Formula & Symmetry & Method & Result \\
\hline
Pt$_{3}$TiY$_{2}$Ge$_{4}$ & No. 115 & DFT-r2SCAN & mean Bader basin volume V$_{Bader}$ of Y 15.7 Å3; mean Bader basin volume V$_{Bader}$ of Ti 11.2 Å3; mean Bader basin volume V$_{Bader}$ of Pt 24.4 Å3; mean Bader basin volume V$_{Bader}$ of Ge 17.5 Å3 \\
Fe$_{5}$GdP$_{3}$ & No. 62 & DFT-r2SCAN & mean Bader basin volume V$_{Bader}$ of Gd 15.4 Å3; mean Bader basin volume V$_{Bader}$ of Fe 11.1 Å3; mean Bader basin volume V$_{Bader}$ of P 16.8 Å3 \\
MnCrGeO6 & P42nm & r2SCAN+U & mean Bader basin volume V$_{Bader}$ of Mn 6.6 Å3; mean Bader basin volume V$_{Bader}$ of Cr 6.7 Å3; mean Bader basin volume V$_{Bader}$ of Ge 6.0 Å3; mean Bader basin volume V$_{Bader}$ of O 10.8 Å3 \\
Co$_{6}$ScSi$_{4}$ & No. 187 & DFT-r2SCAN & mean Bader basin volume V$_{Bader}$ of Sc 10.4 Å3; mean Bader basin volume V$_{Bader}$ of Co 12.0 Å3; mean Bader basin volume V$_{Bader}$ of Si 11.6 Å3 \\
Rb$_{7}$O$_{2}$BrCl$_{2}$ & No. 44 & r2SCAN+rVV10 & mean Bader basin volume V$_{Bader}$ of Rb 29.8 Å3; mean Bader basin volume V$_{Bader}$ of O 25.2 Å3; mean Bader basin volume V$_{Bader}$ of Br 46.3 Å3; mean Bader basin volume V$_{Bader}$ of Cl 39.7 Å3 \\
PdPt2AgB & P4/mmm & DFT-r2SCAN & mean Bader basin volume V$_{Bader}$ of Pd 15.4 Å3; mean Bader basin volume V$_{Bader}$ of Pt 17.9 Å3; mean Bader basin volume V$_{Bader}$ of Ag 16.0 Å3; mean Bader basin volume V$_{Bader}$ of B 5.6 Å3 \\
TiAt$_{2}$Br & No. 38 & r2SCAN+rVV10 & mean Bader basin volume V$_{Bader}$ of Ti 11.1 Å3; mean Bader basin volume V$_{Bader}$ of At 47.3 Å3; mean Bader basin volume V$_{Bader}$ of Br 36.6 Å3 \\
MgRhPtSn & I-4m2 & DFT-r2SCAN & mean Bader basin volume V$_{Bader}$ of Mg 5.2 Å3; mean Bader basin volume V$_{Bader}$ of Rh 19.7 Å3; mean Bader basin volume V$_{Bader}$ of Pt 22.9 Å3; mean Bader basin volume V$_{Bader}$ of Sn 16.7 Å3 \\
BaCaZr$_{8}$P$_{12}$O$_{48}$ & No. 2 & DFT-r2SCAN & mean Bader basin volume V$_{Bader}$ of Ba 25.5 Å3; mean Bader basin volume V$_{Bader}$ of Ca 14.4 Å3; mean Bader basin volume V$_{Bader}$ of Zr 10.1 Å3; mean Bader basin volume V$_{Bader}$ of P 2.7 Å3; mean Bader basin volume V$_{Bader}$ of O 17.0 Å3 \\
Co$_{3}$Fe$_{4}$ & No. 139 & DFT-r2SCAN & mean Bader basin volume V$_{Bader}$ of Fe 11.1 Å3; mean Bader basin volume V$_{Bader}$ of Co 11.9 Å3 \\
V$_{4}$O$_{7}$F$_{5}$ & No. 1 & r2SCAN+U & mean Bader basin volume V$_{Bader}$ of V 6.6 Å3; mean Bader basin volume V$_{Bader}$ of O 14.3 Å3; mean Bader basin volume V$_{Bader}$ of F 13.3 Å3 \\
Zn$_{2}$Ir & No. 63 & DFT-r2SCAN & mean Bader basin volume V$_{Bader}$ of Ir 19.1 Å3; mean Bader basin volume V$_{Bader}$ of Zn 10.9 Å3 \\